Task: estimate the r2SCAN+rVV10 result for Ba4SnP4 in #137 (at T = 600 K).
Answer: lattice thermal conductivity 0.88 W/m-K, lattice thermal conductivity κl in the absence of isotopic disorder 0.88 W/m-K, κph with boundary scattering for 100 nm grains 0.66 W/m-K, lattice thermal diffusivity αL 0.70 mm²/s, volumetric specific heat at constant volume 1.25 MJ/(m³ K) and heat-capacity-weighted anharmonic linewidth (% of frequency) 6.7

Q: What does r2SCAN give for LaMgPdGe2 in #119?
A: The ħω_max is 37 meV.

Task: estimate the HSE06 + spin-orbit coupling result for valence-band holes in Al4CO4 in #36 (remark: The holes are so heavy that they may hop rather than move in bands, which the calculation assumes).
Answer: absolute Seebeck coefficient S(T = 300 K) at doping level N = 1e+18 cm⁻³ 814 μV/K, absolute Seebeck coefficient S(T = 300 K) at doping level N = 1e+19 cm⁻³ 615 μV/K, absolute Seebeck coefficient S(T = 300 K) at doping level N = 1e+20 cm⁻³ 417 μV/K and absolute Seebeck coefficient S(T = 300 K) at doping level N = 1e+21 cm⁻³ 217 μV/K

Q: What does HSE06 + spin-orbit coupling give for HfS2 in Fd-3m?
A: The undoped thermopower S at 900 K with relaxation time inversely proportional to the DOS is -704 μV/K.

Task: estimate the r2SCAN + spin-orbit coupling result for electrons in the conduction band of Cu2InAlS4 in #82.
Answer: absolute Seebeck coefficient S(T = 300 K) at doping level N = 1e+18 cm⁻³ -290 μV/K, absolute Seebeck coefficient S(T = 300 K) at doping level N = 1e+19 cm⁻³ -120 μV/K and absolute Seebeck coefficient S(T = 300 K) at doping level N = 1e+20 cm⁻³ -33 μV/K

Q: What does r2SCAN give for CuBSe2 in C2/m?
A: The vibrational free energy F_vib at T = 50 K is 48 meV/atom, the vibrational free energy F_vib at T = 100 K is 44 meV/atom, the vibrational free energy F_vib at T = 200 K is 26 meV/atom, the vibrational free energy F_vib at T = 298 K is -1 meV/atom, the vibrational free energy F_vib at T = 600 K is -123 meV/atom and the vibrational free energy F_vib at T = 1000 K is -342 meV/atom.

Task: estimate the r2SCAN+rVV10 result for CdBeTe2 in #122 (at T = 600 K).
Answer: lattice thermal conductivity 2.8 W/m-K, lattice thermal conductivity κl in the absence of isotopic disorder 2.9 W/m-K, κph with boundary scattering for 100 nm grains 1.6 W/m-K, lattice thermal diffusivity αL 2.0 mm²/s, volumetric specific heat at constant volume 1.45 MJ/(m³ K) and heat-capacity-weighted anharmonic linewidth (% of frequency) 2.2

Q: What does r2SCAN give for Hf7ZrO16 in #2?
A: The Hf RMS displacement per axis at 0 K is 0.026 Å, the Zr RMS displacement per axis at 0 K is 0.031 Å and the O RMS displacement per axis at 0 K is 0.052 Å.

Q: What does r2SCAN give for MgNiGa2 in Cmcm?
A: The ħω_max is 35 meV.

Task: estimate the r2SCAN result for TlScS2 in #194.
Answer: Fröhlich coupling constant α for holes 1.25, hole polaron stabilization energy 40 meV, hole polaron effective mass 0.48 m0 and mean longitudinal optical phonon energy 31 meV

Q: What does r2SCAN+U give for LaMoO4 in #63 (at T = 300 K)?
A: The intragrain lattice thermal conductivity along a for a grain size of 100 nm is 6.2 W/m-K, the lattice thermal conductivity κL of an individual 100 nm crystallite along the b axis is 1.9 W/m-K and the κL along c in a single 100 nm grain is 2.8 W/m-K.

Q: What does r2SCAN give for MnP-type PdSi?
A: The TCR at 300 K is 0.37 % per K, the specific electrical resistance at 77 K is 2.4 μΩ-cm, the 8 nm wire resistivity at 300 K along the best of three axes is 21 μΩ-cm, the current-weighted electron mean free path at 300 K is 9.6 nm, the Drude scattering time τ at 300 K is 11 fs and the electronic thermal conductivity LσT at 300 K (Wiedemann–Franz) is 49 W/m-K.

Q: What does HSE06 give for the XPS Al 2p3/2 signal of Al3BN4 in #8?
A: The VBM-referenced binding energy (BE) is 70.87 eV.

Task: estimate the r2SCAN and r2SCAN+rVV10 result for MgAl2Cl8 in C2/c.
Answer: maximum polar-mode LO frequency ωLO 577 cm-1

Q: What does r2SCAN+U give for MgVF4 in #65?
A: The net spin moment is 0.0 Bohr magnetons per atom.

Task: estimate the r2SCAN+U result for Y2CrVO8 in #22.
Answer: cell volume per atom 13 A^3/atom